DFT results

* a-InGaZnO4 (cooling rate 3 K/ps), Ga atom (bonded to 4 O; 3.20 Å from the defect) at an O vacancy holding one H (charge +1; as H on metal; the missing O was bonded to 1 Ga and 3 Zn; nearest metals Ga at 1.8 Å, Zn at 1.9 Å, Zn at 2.9 Å, Zn at 3.1 Å and Ga at 3.3 Å): r2SCAN (remark: such values missed their lab check; a learned potential made the glass; includes a lasting rearrangement of the glass) ⁷¹Ga NMR quadrupolar coupling parameter C_Q 30.2 MHz, η (EFG) 0.60
* Cl⁻ + TaHCl⁺ ion-pair channel of gas-phase TaHCl2 under electron impact: ωB97M-V//ωB97X-D3(BJ) (remark: not checked against measurements) thermochemical threshold at 0 K 9.15 eV
* the product complex of the gas-phase ligand exchange MoOF4 + Al(CH3)2Cl → MoOClF3 + Al(CH3)2F, singlet: ωB97M-V//ωB97X-D3(BJ) (ωB97X-V for some structures) (remark: not checked against measurements) ΔH(298 K) relative to separated reactants -112.8 kJ/mol
* AlP (space group F-43m, #216), Zr substituting for Al at an intrinsic stacking fault (ISF) on (111), net charge +1 e: r2SCAN (VASP) zirconium Bader net charge at the nearest site to the fault plane 1.9 e, d_min(Zr–P) at the site closest to the fault plane 2.515 angstrom, off-center displacement of Zr at the site closest to the fault plane 0.09 angstrom, Q_Bader(Zr), far from the fault 1.9 e, shortest Zr–P bond length far from the fault 2.513 angstrom, off-site shift Δr(Zr) at a site remote from the fault 0.01 angstrom